Calculations on BaLu$_{2}$MnO$_{5}$ in Pnma (temperature: 300) with r2SCAN+U (remark: without scattering by spins) yield a maximum directional κ$_{L}$ at 300 K from the r2SCAN+U phonon Boltzmann transport equation of 4.25 W/m-K, a κ$_{l}$,avg (300 K, isotopically pure, BTE, r²SCAN+U) of 3.67 W/m-K, a lattice thermal conductivity along the a axis at 300 K from the Boltzmann transport equation with r2SCAN+U of 3.36 W/m-K, a lattice thermal conductivity along the b axis at 300 K (BTE, r2SCAN+U) of 4.25 W/m-K and a r²SCAN+U Boltzmann transport lattice thermal conductivity κ$_{lat}$ along [001] at 300 K of 3.35 W/m-K.

Calculations on ITe$_{4}$ in R$\bar{3}$m with rev-vdW-DF2 yield an average volume per atom of 33.6 Å^3/atom.

With phonons alone in r2SCAN, at 300 K, we obtain for RbAg3Au2 in P6/mmm an electronic mean free path ℓ at T = 300 K calculated with r²SCAN of 20.2 nm.

With DFT-r2SCAN, we obtain for F$_{5}$V$_{2}$ in C2/c a modulus of elasticity in shear of 36 GPa and a modulus of elasticity in tension of 92 GPa.